Calculated properties

Crystal & Case & Method & Remark & ΔE(free molecule + empty glass → pre-reaction complex) [eV] \\
\hline
Si$_{30}$B$_{8}$O$_{72}$ model of borosilicate glass with four B for every 15 Si & reaction B-O + NH3 → B-NH2 + H-O of one molecule with one B-O bond, attack on B bonded to 3 O, cleaving one 1.37 Å bond to O that bridges 2 B at 130°, site chosen for low product energy & r2SCAN+rVV10 & not checked against measurements; the glass is a bond-switching model & -1.03 \\
amorphous SiO2 with one OH group to six Si (modelled as Si36O75H6) & reaction Si-O + H2O → Si-OH + H-O of one molecule with one Si-O bond, at one 1.61 Å bond picked as typical, with the attacked Si bonded to 4 O, and the leaving O to 2 Si at an angle of 171° to the bond & rev-vdW-DF2 on r2SCAN+rVV10 geometries & not checked against measurements; the glass is a bond-switching model & -0.34 \\
amorphous SiOCN with 11% H (modelled as Si40O40N18C10H14) & reaction Si-C + HF → Si-F + H-C of one molecule with one Si-C bond, at one 1.84 Å bond picked as typical, with the attacked Si bonded to 1 O and 3 C, and the leaving C to 2 H and 2 Si at angles of 105°, 109° and 114° to the bond & r2SCAN on r2SCAN+rVV10 geometries & not checked against measurements; the glass is a bond-switching model & 0.69 \\
hydrogenated amorphous SiC with 42 atomic percent hydrogen (simulated as Si$_{40}$C$_{44}$H$_{60}$) & reaction Si-CH3 + HF → Si-F + CH4 of one molecule with one Si-CH3 bond, at one 1.88 Å bond picked for a low transition state, with the attacked Si bonded to 2 C and 2 Si, and the leaving C to 3 H and 1 Si at angles of 108°, 109° and 114° to the bond & rev-vdW-DF2 on r2SCAN+rVV10 geometries & not checked against measurements; the glass is a bond-switching model & -0.10 \\
porous organosilicate glass (SiCOH) with two methyl groups to three Si (modelled as Si27C18O45H54) & reaction Si-O + H2O → Si-OH + H-O of one molecule with one Si-O bond, at one 1.63 Å bond picked as typical, with the attacked Si bonded to 3 O and 1 C, and the leaving O to 2 Si at an angle of 134° to the bond & r2SCAN+rVV10 & not checked against measurements; the glass is a bond-switching model & -0.40 \\
organosilicate glass (SiCOH) with CH3/Si = 1 (Si$_{22}$C$_{22}$O$_{33}$H$_{66}$ model) & reaction Si-CH3 + H2O → Si-OH + CH4 of one molecule with one Si-CH3 bond, for one 1.83 Å Si–C bond selected for low product energy, attacked Si coordinated by 3 O and 1 C, leaving C by 3 H and 1 Si, at 108°, 111° and 113° to the breaking bond & PBE0-D3(BJ) on r2SCAN+rVV10 geometries & not checked against measurements; the glass is a bond-switching model & -0.05 \\
hydrogenated amorphous silicon carbonitride (SiCN:H) with 39% H (modelled as Si36N22C28H54) & reaction Si-N + HCl → Si-Cl + H-N of one molecule with one Si-N bond, at one 1.77 Å bond picked as typical, with the attacked Si bonded to 1 N and 3 C, and the leaving N to 3 Si at angles of 113° and 119° to the bond & r2SCAN on r2SCAN+rVV10 geometries & not checked against measurements; the glass is a bond-switching model & -0.19 \\
SiO$_{2}$ glass & reaction Si-O + H2 → Si-H + H-O of one molecule with one Si-O bond, one typical bond, r = 1.63 Å, θ(Si–O–Si) = 128°, nearest neighbors of attacked Si: 4 O, of leaving O: 2 Si & rev-vdW-DF2 on r2SCAN+rVV10 geometries & not checked against measurements; a learned potential made the glass & -0.14 \\
BPSG oxide with atomic ratios B/Si = 3/14 and P/Si = 2/14 (simulation cell Si$_{28}$B$_{6}$P$_{4}$O$_{75}$) & reaction B-O + H2O → B-OH + H-O of one molecule with one B-O bond, at one 1.36 Å bond of the attacked BO3 unit, selected for low transition-state energy, the leaving O bridging 1 B and 1 Si at an angle of 160° & rev-vdW-DF2 on r2SCAN+rVV10 geometries & not checked against measurements; the glass is a bond-switching model & -0.45 \\
FSG (SiOF) with 7 at.% F (modeled as Si$_{36}$F$_{8}$O$_{68}$) & reaction Si-F + HBr → Si-Br + HF of one molecule with one Si-F bond, local environment of one 1.59 Å bond selected for an energetically low transition state: target Si linked to 1 F and 3 O, outgoing F to 1 Si & r2SCAN+rVV10 & not checked against measurements; the glass is a bond-switching model & -0.26 \\
Zr$_{2}$Al$_{2}$O$_{7}$ glass & reaction Al-O + H2O → Al-OH + H-O of one molecule with one Al-O bond, for cleavage of an individual 1.81 Å Al–O bond chosen for a low-lying transition state, target Al bearing 5 O, departing O shared by 1 Al and 2 Zr at 101° and 125° to that bond & rev-vdW-DF2 on r2SCAN+rVV10 geometries & not checked against measurements; a learned potential made the glass; other bonds change too; the search is unsure in glasses with a metal & 0.22 \\
amorphous Si3N4 & reaction Si-N + H2 → Si-H + H-N of one molecule with one Si-N bond, at one 1.66 Å bond picked for a low transition state and for a low product, with the attacked Si bonded to 4 N, and the leaving N to 2 Si at an angle of 113° to the bond & r2SCAN on r2SCAN+rVV10 geometries & not checked against measurements; a learned potential made the glass & 1.73 \\